crystal & space group & theory & density of electronic states at ε$_{F}$ [per eV per atom] \\
\hline
MnAu$_{2}$Zn$_{6}$ & C2/m, monoclinic & r2SCAN & 0.30 \\